Within r2SCAN meta-GGA, SnAu$_2$La$_2$ (P4/mbm) is found to have a product of resistivity and electron mean free path along the least favourable axis of 25.8 ×10⁻¹⁶ Ω m².

Zn$_4$Pd$_5$Fe (P4/mmm) was studied in r2SCAN meta-GGA, where its product of resistivity and electron mean free path along the least favourable axis equals 14.0 ×10⁻¹⁶ Ω m² and its transport spin polarisation equals 53 %.

Cr$_2$AgS$_4$ (C2/m) was studied in r2SCAN meta-GGA, where its product of resistivity and electron mean free path along the least favourable axis equals 42.5 ×10⁻¹⁶ Ω m² and its transport spin polarisation equals 66 %.

Pt$_2$Li$_3$P (I4$_1$/amd) was studied in r2SCAN meta-GGA, where its product of resistivity and electron mean free path along the least favourable axis equals 30.9 ×10⁻¹⁶ Ω m².

Within r2SCAN+rVV10, MnTaS4 (P2/m) is found to have a product of resistivity and electron mean free path along the least favourable axis of 122 ×10⁻¹⁶ Ω m² and a transport spin polarisation of 52 %.

Sn$_2$CeNa$_3$S$_6$ (C2/m) was studied in r2SCAN meta-GGA, where its product of resistivity and electron mean free path along the least favourable axis equals 309 ×10⁻¹⁶ Ω m² and its transport spin polarisation equals -65 %.

Within r2SCAN meta-GGA, GaMoZr (Imma) is found to have a product of resistivity and electron mean free path along the least favourable axis of 13.7 ×10⁻¹⁶ Ω m².

Within r2SCAN meta-GGA, RhMgTeO$_6$ (P$\bar{3}$1c) is found to have a product of resistivity and electron mean free path along the least favourable axis of 86.1 ×10⁻¹⁶ Ω m² and a transport spin polarisation of -100 %.

Ba2Ag3In5 (Ibam) was studied in r2SCAN meta-GGA, where its product of resistivity and electron mean free path along the least favourable axis equals 28.9 ×10⁻¹⁶ Ω m².

Ga$_4$In$_3$AgSr$_2$ (P$\bar{4}$m2) was studied in r2SCAN meta-GGA, where its product of resistivity and electron mean free path along the least favourable axis equals 48.4 ×10⁻¹⁶ Ω m².

CrV$_2$Ge$_6$ (C222) was studied in r2SCAN meta-GGA, where its product of resistivity and electron mean free path along the least favourable axis equals 36.1 ×10⁻¹⁶ Ω m² and its transport spin polarisation equals -73 %.

La2MgS3 (P-3m1) was studied in r2SCAN meta-GGA, where its product of resistivity and electron mean free path along the least favourable axis equals 583 ×10⁻¹⁶ Ω m².

Al$_3$Pt$_2$Ca (C2/m) was studied in r2SCAN meta-GGA, where its product of resistivity and electron mean free path along the least favourable axis equals 36.5 ×10⁻¹⁶ Ω m².

Within r2SCAN meta-GGA, In$_3$Y$_5$S (P6$_3$/mcm) is found to have a product of resistivity and electron mean free path along the least favourable axis of 51.1 ×10⁻¹⁶ Ω m² and a transport spin polarisation of -16 %.

In$_2$Au$_3$Ag$_4$ (P$\bar{1}$) was studied in r2SCAN meta-GGA, where its product of resistivity and electron mean free path along the least favourable axis equals 14.4 ×10⁻¹⁶ Ω m².

La2Pd5Zn5 (Pmmm) was studied in r2SCAN meta-GGA, where its product of resistivity and electron mean free path along the least favourable axis equals 20.6 ×10⁻¹⁶ Ω m².

Within r2SCAN+rVV10, La$_4$SbNSe$_2$ (Cmcm) is found to have a product of resistivity and electron mean free path along the least favourable axis of 68.1 ×10⁻¹⁶ Ω m².

BiAg$_3$Pd$_4$ (I4/mmm) was studied in r2SCAN meta-GGA, where its product of resistivity and electron mean free path along the least favourable axis equals 21.0 ×10⁻¹⁶ Ω m².

Within r2SCAN meta-GGA, trimanganese carbide (Mn$_3$C) (Cmcm) is found to have a product of resistivity and electron mean free path along the least favourable axis of 21.9 ×10⁻¹⁶ Ω m² and a transport spin polarisation of 39 %.

Within r2SCAN meta-GGA, Ag$_9$Pd$_4$Sc$_{11}$ (Cmmm) is found to have a product of resistivity and electron mean free path along the least favourable axis of 18.6 ×10⁻¹⁶ Ω m².

Within r2SCAN meta-GGA, Al$_3$PtSc$_2$ (P6$_3$/mmc) is found to have a product of resistivity and electron mean free path along the least favourable axis of 31.4 ×10⁻¹⁶ Ω m² and a transport spin polarisation of 50 %.

TiPt3Zn2 (P-3m1) was studied in r2SCAN meta-GGA, where its product of resistivity and electron mean free path along the least favourable axis equals 15.8 ×10⁻¹⁶ Ω m².

Within r2SCAN meta-GGA, AgPt$_2$Zr$_2$ (P4/mbm) is found to have a product of resistivity and electron mean free path along the least favourable axis of 13.7 ×10⁻¹⁶ Ω m².

Y2Cu3Al9 (C2/c) was studied in r2SCAN meta-GGA, where its product of resistivity and electron mean free path along the least favourable axis equals 33.0 ×10⁻¹⁶ Ω m².